Crystal; Symmetry; System; Method; Remark; Result
Co5NiGa6 (0 1 0); Cmmm, orthorhombic; t_film = 12.0 Å; HSE06; doubtful: it includes the strain energy of another functional's geometry; surface energy σ 1.02 J m-2
CdHg2Zn2S5; R3m; -; r²SCAN; -; CBM effective mass 0.11 m_e
FrAuSe (1 0 0); Cmcm, orthorhombic; t_film = 3.6 Å; sX-LDA; -; calculated minimum direct band gap 1.764 eV
Pt4Sn; C2/c, monoclinic; Va_Sn^0, periodic cell with 30 atoms; GGA-PBEsol; -; N(E) within ~0.4 eV of EF 0.669 states/eV per atom